| compound | space group | case | functional | remark | result |
|---|---|---|---|---|---|
| amorphous InGaZnO4 with a low mass density of 5.53 g cm⁻³ | - | Zn atom (bonded to 4 O; 3.32 Å from the defect) at an O vacancy (charge 0; the missing O was bonded to 1 In and 2 Ga; nearest metals Ga at 1.5 Å, In at 1.7 Å, Ga at 2.5 Å, Zn at 3.3 Å and In at 3.4 Å) | DFT-r2SCAN | such values missed their lab check; a learned potential made the glass | C_Q (e²qQ/h) of ⁶⁷Zn 20.7 MHz; EFG asymmetry parameter η 0.53 |
| CH3CHOH/Ru(0001) adsorption system | - | - | rev-vdW-DF2 | - | net adsorbate charge (Bader partitioning of the electron density) -0.23 e; work-function difference between the surface with and without the adsorbate, one adsorbate per 1.02 nm² -0.65 eV; upper end of the adsorbate's harmonic vibrational spectrum 3501 cm⁻¹ |
| alpha-quartz SiO2 | P3221 | Cr on Si's site, net spin 1 μB at charge +1 and 2 μB at charge 0 | DFT-HSE06 | such energies were too low in their lab check | vertical PL energy, conduction band electron captured by the defect at q = +1 5.07 eV; vertical defect-to-conduction-band transition energy, initial charge 0 7.34 eV; E_em for hole capture at q = 0 (vertical, if radiative) 0.48 eV; vertical optical ionization energy, hole to the valence band, initial charge state +1 2.75 eV |
| interstitial fluorine in amorphous indium gallium zinc oxide (In:Ga:Zn = 1:3:2) | - | at a site where it rests at charge -1 as a fluoride ion, with F bonded to Zn at 2.04 Å, Ga at 2.20 Å, In at 2.51 Å, Fermi level at the conduction band minimum, against ½F2 | DD-PBE0 | a learned potential made the glass; not checked against measurements; one site in one model; includes a lasting rearrangement of the glass | ΔE_f (charge -1) -4.24 eV |
| adsorbate-free In2O3(111) (bixbyite) | - | ligand transfer O* + SF4 → O-SF3* + F*, which hands F to a top In atom (originally bonded to 5 O), lateral cell area of 1.78 nm² | rev-vdW-DF2//r2SCAN+rVV10 | not checked against measurements; other bonds change too; the ligand ends on another atom | reaction energy referenced to the separated reactants -2.25 eV |
| rhombohedral BaTiO3 | R3m | As on O's site | r2SCAN with HSE06 band edges | this method missed its lab check on levels | 0–0 transition energy for hole capture starting from charge state -1 2.72 eV; Franck-Condon shift d_FC for capture of a hole by a center of charge -1 0.65 eV; mean phonon energy E_ph for capture of a hole by the -1 charge state 63 meV; lower limit of the Huang-Rhys parameter for hole capture at q = -1 10.3; classical barrier for nonradiative hole capture in charge state -1 1.66 eV; emission FWHM at 300 K for hole capture in charge state -1 0.52 eV |
| an isolated pair of neutral Sr and Tl atoms | - | lowest electronic state found | scalar-relativistic r2SCAN | - | energy of the HOMO with the atoms 0.35 Å apart -3.70 eV; energy of the HOMO with the atoms 0.4 Å apart -1.79 eV; energy of the HOMO with the atoms 0.45 Å apart -3.10 eV; energy of the HOMO with the atoms 0.5 Å apart -3.62 eV; energy of the HOMO with the atoms 0.6 Å apart -2.75 eV; energy of the HOMO with the atoms 0.7 Å apart -3.32 eV |
| polar orthorhombic (Pca21) ZrO2 with Si on 6.25% of the cation sites and uncompensated vacancies on 3.12% of the O sites | - | stress-free, one quasi-random Zr30Si2O62 cell, single domain, axis 1 the long one and 3 along the polarization as counted from fluorite | DFT (LDA) | not checked against measurements | e33 -1.40 C/m²; e31 -0.77 C/m²; e32 -1.07 C/m²; e15 -0.02 C/m²; e24 0.81 C/m² |